Calculated properties

## MgSn [Fm-3m]
r2SCAN results
net magnetic moment: 0.0 μB/atom

## orthorhombic LiLuOF2 [Pbcm]
PBEsol results
net magnetic moment: 0.0 μB/atom

## tetragonal Cs2AgCuTe4 [I-4m2]
r2SCAN results
net magnetic moment: 0.0 μB/atom

## cubic Na3CaCl3 [Pm-3m]
r²SCAN+rVV10 results
net magnetic moment: 0.0 μB/atom

## cubic aluminum niobate [F-43m]
r2SCAN results
net magnetic moment: 0.0 μB/atom

## IrTeBr [P-3m1]
r2SCAN results
net magnetic moment: 0.0 μB/atom

## cubic MgNiZn2 [F-43m]
r2SCAN results
net magnetic moment: 0.0 μB/atom

## monoclinic K3Nb5O10 [C2]
PBEsol results
net magnetic moment: 0.0 μB/atom

## tetragonal Li2RhF7 [P4_2/m]
r2SCAN results
net magnetic moment: 0.0 μB/atom

## trigonal Cs2PbF6 [P-3m1]
HSEsol results
net magnetic moment: 0.0 μB/atom

## rhombohedral Rb4Ti4Si3O16 [R3m]
r2SCAN results
net magnetic moment: 0.0 μB/atom

## HfFeSb [Pnma]
r2SCAN results
net magnetic moment: 0.0 μB/atom

## triclinic Mn2CrTiO6 [P1]
r²SCAN+U results
net magnetic moment: 0.2 μB/atom

## CePd2Al3 [P6/mmm]
r2SCAN results
net magnetic moment: 0.0 μB/atom

## orthorhombic CsSn2O3F3 [F222]
r2SCAN results
net magnetic moment: 0.0 μB/atom

## tetragonal Ti2RhSi2 [P4/mbm]
r2SCAN results
net magnetic moment: 0.0 μB/atom

## RbAu2Sb [P6222]
HSE06 results
net magnetic moment: 0.0 μB/atom

## antifluorite magnesium silicide
r²SCANh results
net magnetic moment: 0.0 μB/atom

## monoclinic NaCoFeO3 [Cc]
r²SCAN+U results
net magnetic moment: 0.0 μB/atom

## hexagonal NbMo3Tc3 [P-6m2]
r²SCAN+rVV10 results
net magnetic moment: 0.0 μB/atom

## Li2ZrN2 [R-3m]
r2SCAN results
net magnetic moment: 0.0 μB/atom

## rhombohedral Mn2CrCl7 [R-3m]
r²SCAN+rVV10 results
net magnetic moment: 0.8 μB/atom

## tetragonal NaCa4SnSi2 [I4/mcm]
r2SCAN results
net magnetic moment: 0.1 μB/atom

## monoclinic Cs3Mn2Cl9 [Cm]
r²SCAN+U+rVV10 results
net magnetic moment: 0.0 μB/atom

## tetragonal Ta5Zn18 [P4/mmm]
r2SCAN results
net magnetic moment: 0.0 μB/atom

## monoclinic NaMnGe2O6 [C2/c]
r²SCAN+rVV10 results
net magnetic moment: 0.4 μB/atom

## Cs2NiPdF6 [P-3m1]
r²SCAN+U results
net magnetic moment: 0.0 μB/atom

## KTl2YF6 [Fm-3m]
r2SCAN results
net magnetic moment: 0.0 μB/atom

## hexagonal LiFeCl3 [P6_3/mmc]
PBE results
net magnetic moment: 0.0 μB/atom

## monoclinic Rb2NiO3 [C2/m]
r²SCAN+U results
net magnetic moment: 0.0 μB/atom

## tetragonal potassium tetraperoxoniobate [I-42m]
r²SCAN+rVV10 results
net magnetic moment: 0.0 μB/atom

## Li2AlBS4 [I-4]
r2SCAN results
net magnetic moment: 0.0 μB/atom